Within GGA-PBEsol, Re diffusion in bulk bcc Mo (remark: the same calculation in r2SCAN missed its lab check) is found to have an energy of the substitutional Re above the most stable state of Re there of 0.00 eV and an energy of the pair of substitutional Re and a vacancy on Mo sites above the most stable state of Re there of 2.83 eV.
Re diffusion along the coincidence interface of Mo(110) with Ti-terminated TiN(111) (matched at 14:13 surface cells, rotated by 0.8°, TiN strained by 0.2% and -2.7%) was studied in GGA-PBEsol (remark: the same calculation in r2SCAN missed its lab check; an idealized interface), where its energy of the substitutional Re above the most stable state of Re there equals 0.00 eV, its energy of the pair of substitutional Re and a vacancy on Mo sites above the most stable state of Re there equals 2.76 eV and its energy of the Re interstitial or interstitialcy above the most stable state of Re there equals 4.74 eV.